CuAlTeSe (space group Cc) by strained cells' levels (r2SCAN, without spin-orbit coupling) → hole deformation potential 1.1 eV
CuGaTeS (space group I2₁2₁2₁, no. 24), temperature: 600, bands: hse06, carriers: holes, doping: 19 by strained cells' levels (r2SCAN, without spin-orbit coupling) → hole deformation potential 2.2 eV
Zn₂TeS (space group Cm, no. 8) by strained cells' levels (r2SCAN, without spin-orbit coupling) → hole deformation potential 3.0 eV
zinc-blende GaAs (space group F-43m) by strained cells' levels (r2SCAN, without spin-orbit coupling) → hole deformation potential 2.3 eV
Sn₂SiTe₆ (space group C2/c, no. 15) by strained cells' levels (r2SCAN, without spin-orbit coupling) → hole deformation potential 2.3 eV
Mg2CdTe3 (space group Cc) by strained cells' levels (r2SCAN, without spin-orbit coupling) → hole deformation potential 1.8 eV
Mg2TeSe (space group R3m) by strained cells' levels (r2SCAN, without spin-orbit coupling) → hole deformation potential 3.3 eV
Bi₂SeS₂ (space group R-3m, no. 166) by strained cells' levels (r2SCAN, without spin-orbit coupling) → hole deformation potential 4.8 eV
SnGeO₃ (space group R-3, no. 148) by strained cells' levels (r2SCAN, without spin-orbit coupling) → hole deformation potential 4.1 eV
InAsSe (space group Pnma, no. 62) by strained cells' levels (r2SCAN, without spin-orbit coupling) → hole deformation potential 1.5 eV
half-Heusler ZrCoSb by strained cells' levels (r2SCAN, without spin-orbit coupling) → hole deformation potential 1.6 eV
Sn₇GeO₁₆ (space group Immm, no. 71) by strained cells' levels (r2SCAN, without spin-orbit coupling) → hole deformation potential 1.4 eV